Computed values

ordered CdS<sub>0.75</sub>Se<sub>0.25</sub> in Pm, V<sub>Cd</sub><sup>0</sup> (site 4 of 4), 32-atom cell, chemical potentials of the pure elements; optB88-vdW (remark: doubtful: it includes the strain energy of another functional's geometry); defect formation enthalpy ΔH<sub>f</sub> 3.64 eV
Y<sub>8</sub>BTe<sub>4</sub>S<sub>3</sub> in R-3m, V<sub>Te</sub><sup>0</sup> (site 1 of 2), 32-atom cell, chemical potentials of the pure elements; PET-OMAD-S (machine-learned potential); defect formation enthalpy ΔH<sub>f</sub> 3.49 eV
Ta<sub>3</sub>W<sub>2</sub>N<sub>5</sub> in Amm2, V<sub>N</sub><sup>0</sup> (site 1 of 5), 50-atom cell, chemical potentials of the pure elements; SOGGA (remark: doubtful: it includes the strain energy of another functional's geometry); defect formation enthalpy ΔH<sub>f</sub> 2.62 eV
TiWCN in P3, neutral Ti vacancy (site 3 of 3), 36-atom cell, from the pure elements; r²SCAN+D3(BJ)-ATM+SOC (remark: doubtful: it includes the strain energy of another functional's geometry); defect formation enthalpy ΔH<sub>f</sub> 7.20 eV
ordered Sn<sub>0.5</sub>Ge<sub>0.5</sub>In<sub>2</sub>Se<sub>4</sub> in R3m, V<sub>Se</sub><sup>0</sup> (next to 1 Ge, 2 In and 1 Sn), 28-atom cell, chemical potentials of the pure elements; PET-MAD-S 1.6 (machine-learned potential); defect formation enthalpy ΔH<sub>f</sub> 1.07 eV
Ca<sub>2</sub>Cu<sub>3</sub>ZnGe<sub>4</sub> in P-4m2, Ca<sub>i</sub><sup>0</sup>, 30-atom cell, chemical potentials of the pure elements; DFT-HSE06 (remark: doubtful: it includes the strain energy of another functional's geometry); defect formation enthalpy ΔH<sub>f</sub> 3.04 eV
ScCu<sub>4</sub>Ga<sub>3</sub>O<sub>8</sub> in P2/m, Cu<sub>i</sub><sup>0</sup>, 32-atom cell, chemical potentials of the pure elements; SevenNet-0 (machine-learned potential); defect formation enthalpy ΔH<sub>f</sub> 2.14 eV
IrAg<sub>2</sub>Zn<sub>5</sub> in C2/m, Zn<sub>Ir</sub><sup>0</sup>, 32-atom cell, chemical potentials of the pure elements; DFT-PBEsol (remark: doubtful); defect formation enthalpy ΔH<sub>f</sub> 0.94 eV
Ti<sub>3</sub>AuH<sub>3</sub> in Pm-3n, Ti<sub>Au</sub><sup>0</sup>, 28-atom cell, chemical potentials of the pure elements; DFT-r2SCAN; defect formation enthalpy ΔH<sub>f</sub> 1.82 eV
La2Ir4RhGe3 in P-4m2, neutral Ir-on-Ge antisite (4-fold site), 30-atom cell, from the pure elements; DFT-HSE06 (remark: doubtful: it includes the strain energy of another functional's geometry); defect formation enthalpy ΔH<sub>f</sub> 1.82 eV
Ag5In3 in P3m1, neutral Ag vacancy (site 1 of 5), 32-atom cell, Ag-rich; N12 (remark: doubtful: it includes the strain energy of another functional's geometry); defect formation enthalpy ΔH<sub>f</sub> 0.84 eV
La2YAg in C2/m, neutral Ag interstitial, 32-atom cell, from the pure elements; PET-OMAD-S (machine-learned potential); defect formation enthalpy ΔH<sub>f</sub> -0.17 eV
Y<sub>7</sub>Pt<sub>3</sub> in P6<sub>3</sub>mc, H<sub>i</sub><sup>0</sup>, 40-site supercell, μ_Pt at the Pt-rich limit; PET-OMAD-S (machine-learned potential); defect formation enthalpy ΔH<sub>f</sub> -1.01 eV
Cd<sub>7</sub>SnS<sub>2</sub>Se<sub>6</sub> in P1, V<sub>S</sub><sup>0</sup> (next to 4 Cd and 2 Sn), 32-atom cell, chemical potentials of the pure elements; DFT-HSE06 (remark: doubtful: it includes the strain energy of another functional's geometry); defect formation enthalpy ΔH<sub>f</sub> 2.27 eV
Pd<sub>4</sub>Cu<sub>5</sub> in Immm, V<sub>Cu</sub><sup>0</sup> (next to 8 Cu and 4 Pd), 27-site supercell, μ_Cu at the Cu-rich limit; r²SCAN+D3(BJ); defect formation enthalpy ΔH<sub>f</sub> 1.44 eV
Cs<sub>2</sub>PdSeTe in Imm2, Cu<sub>i</sub><sup>0</sup>, 35-atom cell, chemical potentials of the pure elements; PET-OMAD-S (machine-learned potential); defect formation enthalpy ΔH<sub>f</sub> 1.43 eV
Mn<sub>2</sub>Fe<sub>3</sub>PtNi<sub>2</sub> in Pm, Ni<sub>Mn</sub><sup>0</sup> (next to 6 Fe, 3 Mn, 1 Ni and 2 Pt), 32-atom cell, chemical potentials of the pure elements; r²SCAN+rVV10 (remark: doubtful: it includes the strain energy of another functional's geometry); defect formation enthalpy ΔH<sub>f</sub> -0.09 eV
Ni<sub>6</sub>In<sub>2</sub>N in P4/mmm, V<sub>Ni</sub><sup>0</sup> (13-fold site), 36-atom cell, chemical potentials of the pure elements; r²SCAN+rVV10; defect formation enthalpy ΔH<sub>f</sub> 0.69 eV
Ru<sub>2</sub>PtCuAl<sub>2</sub> in Cmmm, V<sub>Al</sub><sup>0</sup>, 24-atom cell, chemical potentials of the pure elements; r²SCAN+SOC (remark: doubtful: it includes the strain energy of another functional's geometry); defect formation enthalpy ΔH<sub>f</sub> 4.19 eV
Cs<sub>2</sub>Pb<sub>2</sub>STe<sub>2</sub> in C2/m, V<sub>Cs</sub><sup>0</sup>, 28-atom cell, chemical potentials of the pure elements; r²SCAN+rVV10 (remark: doubtful: it relaxed to a cell whose proportions differ from the given one's by over 8%); defect formation enthalpy ΔH<sub>f</sub> 2.60 eV
Sc<sub>6</sub>Ag<sub>5</sub>Cu in Immm, V<sub>Sc</sub><sup>0</sup> (next to 7 Ag, 1 Cu and 6 Sc), 24-atom cell, chemical potentials of the pure elements; SevenNet-0 (machine-learned potential); defect formation enthalpy ΔH<sub>f</sub> 1.07 eV
Ca<sub>3</sub>Cu<sub>8</sub>Ga<sub>3</sub> in P-1, Cu<sub>Ca</sub><sup>0</sup> (15-fold site), 28-atom cell, chemical potentials of the pure elements; MS-PBEl (remark: doubtful: it includes the strain energy of another functional's geometry); defect formation enthalpy ΔH<sub>f</sub> 1.28 eV
Cs2ThCl6 in P-3m1, neutral Cl vacancy, 27-atom cell, from the pure elements; DFT-PBEsol; defect formation enthalpy ΔH<sub>f</sub> 4.35 eV
Y<sub>2</sub>NiAl<sub>8</sub> in P4/mmm, Ni<sub>Al</sub><sup>0</sup> (site 3 of 3), 33-atom cell, chemical potentials of the pure elements; DFT (LDA) (remark: doubtful: it includes the strain energy of another functional's geometry); defect formation enthalpy ΔH<sub>f</sub> 0.47 eV
Si<sub>4</sub>C in Imm2, V<sub>Si</sub><sup>0</sup> (site 3 of 5), 30-site supercell, μ_C at the C-rich limit; DFT-r2SCAN; defect formation enthalpy ΔH<sub>f</sub> 1.61 eV
ordered HgS<sub>0.5</sub>Te<sub>0.5</sub> in I-42d, F<sub>i</sub><sup>0</sup>, 32-atom cell, chemical potentials of the pure elements; DFT-HSE06 (remark: doubtful: it includes the strain energy of another functional's geometry); defect formation enthalpy ΔH<sub>f</sub> -0.89 eV
NbW<sub>2</sub>MoCo<sub>8</sub> in P3m1, V<sub>W</sub><sup>0</sup> (next to 12 Co, 1 Mo and 3 W), 36-atom cell, chemical potentials of the pure elements; vdW-DF2 (remark: doubtful: it includes the strain energy of another functional's geometry); defect formation enthalpy ΔH<sub>f</sub> 1.84 eV
Ir5Ge7 in I4mm, neutral Ge vacancy (site 1 of 3), 36-atom cell, Ge-rich; DFT-r2SCAN; defect formation enthalpy ΔH<sub>f</sub> 2.27 eV
La<sub>2</sub>Cr<sub>2</sub>C<sub>3</sub> in C2/m, V<sub>La</sub><sup>0</sup>, 28-atom cell, chemical potentials of the pure elements; PET-MAD-S 1.6 (machine-learned potential); defect formation enthalpy ΔH<sub>f</sub> 2.58 eV
Ca5InSi2 in Fmmm, neutral In-on-Si antisite, 32-atom cell, from the pure elements; DFT-HSE06 (remark: doubtful: it includes the strain energy of another functional's geometry); defect formation enthalpy ΔH<sub>f</sub> 0.60 eV
GaAl4N5 in Cm, neutral Ga vacancy, 50-atom cell, from the pure elements; DFT-PBEsol; defect formation enthalpy ΔH<sub>f</sub> 7.68 eV
La<sub>3</sub>RhPt<sub>2</sub>Sn<sub>3</sub> in P31m, Pt<sub>i</sub><sup>0</sup>, 27-atom cell, chemical potentials of the pure elements; DFT-r2SCAN; defect formation enthalpy ΔH<sub>f</sub> 1.65 eV